DFT results

| compound | symmetry | system | method | remark | defect formation energy [eV] |
|---|---|---|---|---|---|
| Ba-Au-Cu compound Ba2Au3Cu | Fmmm | neutral point defect V_Ba (next to 10 Au and 2 Cu), 36-atom host supercell, chemical potentials taken from the elemental phases | PET-OMAD-S (machine-learned potential) | - | 3.15 |
| Sc3InGa2N6 (scandium indium gallium nitride) | Amm2 | neutral point defect V_Sc (site 1 of 3), 24-atom host supercell, chemical potentials taken from the elemental phases | HSE06 hybrid DFT | doubtful: it includes the strain energy of another functional's geometry | 10.82 |
| MgSc3N (magnesium scandium nitride) | P1 | neutral point defect V_Sc (site 2 of 6), 30-atom host supercell, chemical potentials taken from the elemental phases | DFT (PBEsol) | - | 3.30 |
| Hf-Ru-In compound HfRu2In | P4/mmm | neutral point defect V_Hf, 32-atom host supercell, chemical potentials taken from the elemental phases | PET-MAD-S 1.6 (machine-learned potential) | - | 5.53 |
| Sn2PtS4Se2 | - | neutral Sn vacancy (next to 3 S and 3 Se) in a sheet, 27-atom cell, from the pure elements | HSE06 hybrid DFT | - | 3.44 |
| BaBi4O6Cl2 | I4/mmm | neutral point defect V_Bi (site 1 of 2), 26-atom host supercell, chemical potentials taken from the elemental phases | MACE-MPA-0 (machine-learned potential) | doubtful: it includes the strain energy of another functional's geometry | 3.80 |
| MgCdZn4S6 (magnesium cadmium zinc sulfide) | R3m | neutral point defect Zn_Cd, 48-atom host supercell, chemical potentials taken from the elemental phases | HSE06 hybrid DFT | doubtful: it includes the strain energy of another functional's geometry | -0.63 |
| pašavaite (Pd3Pb2Te2) | - | neutral point defect B_i, 28-atom host supercell, chemical potentials taken from the elemental phases | SevenNet-l3i5 (machine-learned potential) | - | 1.01 |
| MgLa2Ge2 (magnesium lanthanum germanide) | P4/mbm | neutral point defect La_Mg, 30-atom host supercell, chemical potentials taken from the elemental phases | r2SCAN meta-GGA | - | 0.44 |
| Sn4Ge9Si3 | P1 | neutral Si vacancy (next to 3 Ge and 1 Sn), 32-atom cell, from the pure elements | r²SCAN+D3(BJ) | doubtful: it includes the strain energy of another functional's geometry | 1.52 |
| Ga4P3As | Cc | neutral Ga-on-P antisite (site 1 of 3), 32-atom cell, from the pure elements | HSE06 hybrid DFT | doubtful: it includes the strain energy of another functional's geometry | 2.70 |
| TiCoSi (titanium cobalt silicide) | P4/nmm | neutral point defect Co_Si, 24-atom host supercell, chemical potentials taken from the elemental phases | DFT-LDA | doubtful: it includes the strain energy of another functional's geometry | 2.35 |
| Sc2In3Ga3N8 | Cm | neutral Ga vacancy (site 1 of 3), 32-atom cell, from the pure elements | optB88-vdW | doubtful: it includes the strain energy of another functional's geometry | 6.70 |
| MnCr2S4 (manganese thiochromite) | P-1 | neutral point defect V_Cr, 28-atom host supercell, chemical potentials taken from the elemental phases | DFT (PBEsol) | - | 1.85 |
| Sc-Ru-Cu-Zn compound Sc4RuCu2Zn | R-3m | neutral point defect V_Sc (next to 4 Cu, 3 Ru, 6 Sc and 1 Zn), 32-atom host supercell, chemical potentials taken from the elemental phases | SevenNet-0 (machine-learned potential) | - | 2.22 |
| In4Ga2PAs5 | P1 | neutral point defect V_In (site 1 of 4), 36-atom host supercell, chemical potentials taken from the elemental phases | GAM | doubtful: it includes the strain energy of another functional's geometry | 2.10 |
| MgSc3O | Pm-3m | neutral Sc vacancy, 40-atom cell, from the pure elements | HSE06 hybrid DFT | doubtful: it includes the strain energy of another functional's geometry | 1.26 |
| TlCoB2O6 | R-3 | neutral B vacancy, 30-atom cell, from the pure elements | HSE06 hybrid DFT | doubtful: it includes the strain energy of another functional's geometry | 10.15 |
| Cs3CdCl5 (cesium cadmium chloride) | I4/mcm | neutral point defect V_Cs (8-fold site), 36-atom host supercell, chemical potentials taken from the elemental phases | r2SCAN meta-GGA | - | 5.48 |
| Y6NiSb2 | P-62m | neutral Y interstitial, 27-atom cell, from the pure elements | MACE-MPA-0 (machine-learned potential) | - | 2.23 |
| Cd5Hg2Te7 (cadmium mercury telluride) | Cm | neutral point defect Hg_Te (site 6 of 7), 42-atom host supercell, chemical potentials taken from the elemental phases | r2SCAN meta-GGA | - | 2.98 |
| Ca-Au-Bi compound Ca8AuBi5 | I-4 | neutral point defect C_i, 28-atom host supercell, chemical potentials taken from the elemental phases | r²SCAN+D3(BJ) | - | 3.15 |
| La-Sc-Zn compound LaSc3Zn4 | P4/mmm | neutral point defect V_Sc (site 3 of 3), 32-atom host supercell, chemical potentials taken from the elemental phases | HSE06 hybrid DFT | doubtful: it includes the strain energy of another functional's geometry | 2.25 |
| Fe3GeTe2 | P63/mmc | neutral Fe vacancy (11-fold site), 36-atom cell, from the pure elements | r²SCAN+D3(BJ) | doubtful: it includes the strain energy of another functional's geometry | 0.47 |